DFT results

Compound	Symmetry	Case	Functional	Remark	Result
Pb5SnSe6	Amm2	sheet, 1 ML	hybrid DFT (HSE06)	doubtful	ionization energy 4.57 eV
Ga2Al3BSb6	Cm	-	DFT (r2SCAN)	-	density 4.870 g/cm³; mean distance to the nearest neighbour 2.541 Å; lattice constant a 22.10 Å; lattice constant b 4.250 Å; lattice constant c 7.395 Å; β of the conventional cell 109.2 °
HfNi6Ge6(10-11) slab	P6/mmm	film thickness 7.6 Å	BEEF-vdW	-	work function 4.82 eV
SrZn4Si3	P4/mmm	neutral Zn interstitial, 32-atom cell, from the pure elements	BEEF-vdW	doubtful: it includes the strain energy of another functional's geometry	formation energy 1.66 eV
Al6C3N2	R-3m	-	PBE0-1/3	-	theoretical widest gap near the Fermi level 1.661 eV; theoretical gap between filled and empty levels 1.661 eV
YSc4AlN6	C2/m	-	mTASK	-	hole mass (harmonic mean over directions) 0.369 m_e
pyrite-type plumbic oxide	Pa-3	substitutional Ir impurity at the Pb site, site fraction 1/8	PBE0	doubtful: the moment doesn't fit the electron count, so bands are partly filled on this k-mesh	theoretical gap between filled and empty levels 0.000 eV; net spin moment of the cell 1.25 μB; largest spin moment on one atom 0.790 μB
platinum ditelluride (PtTe2)	P6_3mc	sheet, 2-layer-thick film	rVV10	-	density of states within about 0.2 eV of the Fermi level 0.370 states/eV per atom
V5Si3	P63/mcm	Fe substituting for V (8-fold site), 1 in 20	DFT (PBEsol)	-	density of states within about 0.4 eV of the Fermi level 0.954 states/eV per atom; spin polarisation near the Fermi level 0.97 %; net spin moment of the cell 2.082 μB; largest spin moment on one atom 0.405 μB
Sr3Pd	Cmcm	-	SCAN+rVV10	-	density of states within about 0.4 eV of the Fermi level 0.677 states/eV per atom
CsRh2As2	I4/mmm	-	PET-OMat-S (machine-learned potential)	-	volume 24.5 Å³/atom
NbNi7	P-6m2	neutral Ni vacancy (site 3 of 3), 24-atom simulation cell	r²SCAN+SOC	doubtful: the average over energy may be far from the value at the Fermi level itself, and can even change the other way	density of states within about 0.4 eV of the Fermi level 1.353 states/eV per atom
Ni2Cu3In5	Cm	-	hybrid DFT (HSE06)	doubtful: it includes the strain energy of another functional's geometry	formation energy -0.14 eV/atom
TiPt2Cu	P4/mmm	-	EAM (force field)	-	volume 14.7 Å³/atom
Ba2Ga3Sn	Pmm2	Zn substituting for Sn, 1 in 4	DFT (PBEsol)	-	substitution energy 1.00 eV
WMoS3Te	Cm	sheet, 2 layers	HSE06@PBE	doubtful	ionization energy 6.01 eV
Hf5Cu3	P4/mmm	neutral Hf-on-Cu antisite (13-fold site), Hf-rich limit, 32-atom supercell	DFT (r2SCAN)	-	formation energy 1.34 eV
manganese(II) fluorosulfate (MnS2O6F2)	P-3	-	LDA+U+SOC	doubtful	hole mass (harmonic mean over directions) 3.255 m_e
2H-YCuO2(11-20) slab	-	film thickness 7.0 Å	HISS	-	electron affinity 1.38 eV
Sc5ZrRh6(010) slab	Cmmm	film thickness 6.7 Å	DFT (PBEsol)	-	density of states within about 0.2 eV of the Fermi level 0.700 states/eV per atom
Ir4Ga3Al	P4/mmm	neutral He interstitial, 32-atom cell	DFT (r2SCAN)	doubtful	density of states within about 0.4 eV of the Fermi level 0.242 states/eV per atom
lithium manganese dioxide (LiMnO2)	Fddd	neutral Li-on-Mn antisite, relative to the pure elements, supercell of 32 atoms	DFT (PBEsol)	-	formation energy -0.99 eV
LaAu4AgGa2(11-20) slab	R-3m	film thickness 8.9 Å	HSEsol	-	theoretical band gap 0.00 eV
TlFeS2(100) slab	C2/m	film thickness 10.1 Å	DFT (r2SCAN)	not the ground state; doubtful	mean distance to the nearest neighbour 2.323 Å; distance between the film's outermost nuclei 8.766 Å; shortest distance between two atoms 2.098 Å
Ag2SbAlS4	P1	neutral S vacancy (site 4 of 4), 32-atom cell, from the pure elements	SevenNet-l3i5 (machine-learned potential)	-	formation energy 1.65 eV
KBaSb	P6_3/mmc	-	PET-OMAD-S (machine-learned potential)	-	lowest optical phonon at the zone centre (negative if imaginary) 62.16 cm⁻¹
HfNbCSn	P63mc	-	DFT (LDA)	-	density of states within about 0.2 eV of the Fermi level 0.531 states/eV per atom
MnPt2Ni9	-	(0001) film, roughly 12 Å in thickness, a {111} face of the cubic parent, outermost nickel substituted with cobalt	HISS	-	work function 4.87 eV
LuNiIn2	Cmcm	-	DFT (r2SCAN)	-	density of states within about 0.4 eV of the Fermi level 0.391 states/eV per atom; shear modulus (Hill average) 46.22 GPa; Young's modulus (Hill average) 119.2 GPa; Poisson's ratio (Hill average) 0.289; longitudinal speed of sound in a polycrystal 4.010 km/s; transverse speed of sound in a polycrystal 2.184 km/s
CsLi2H3O3	P2_1/m	substitutional Se impurity at the O site (site 2 of 3), site fraction 1/12	DFT (LDA)	doubtful: it includes the strain energy of another functional's geometry	substitution energy 3.15 eV
Ti5CN4	I4/mmm	-	DFT (r2SCAN)	-	density of states within about 0.2 eV of the Fermi level 0.378 states/eV per atom
Ti2MoAu(110) slab	Fm-3m	film thickness 8.9 Å	DFT (r2SCAN)	-	work function 4.53 eV